DFT results

C5HfSi4 (space group No. 156); r2SCAN+D3(BJ); E_form -0.2 eV/atom
Po3S2Se4 (space group No. 1); PET-MAD-S 1.6+D3(BJ) (machine-learned potential); isotropic shear modulus μ (Hill approximation) 10.60 GPa; polycrystalline Young's modulus (Hill) 27.53 GPa; max. Γ phonon freq. (computed cell) 293.3 cm^-1; mixing energy relative to PoSe2 and PoS2 in the C2/m structure 9.824 meV per atom; ν_VRH 0.299
Ta-Nb-Hg-In compound TaNb2Hg6In3 (space group No. 65); GGA-PBEsol; lowest zone-center optical phonon frequency (negative if imaginary) 13.41 cm^-1
Al2Ca2S2Se3 (space group No. 164); r2SCAN+D3(BJ); average volume per atom 24 Å3/atom
AsBSi2 (space group No. 122); HSEsol+SOC; theoretical minimum direct energy gap 0.525 eV
indium gallium aluminum antimonide (InGa2AlSb4) (space group No. 111); HSE; E_form -0.2 eV/atom
Sb3Sc4Se (space group No. 25); SevenNet-l3i5 (machine-learned potential); E_form -1.2 eV/atom
Hf-Zr-Ti-Al compound Hf2ZrTi3Al6 (space group No. 12); PET-OMat-S (machine-learned potential); average volume per atom 18 Å3/atom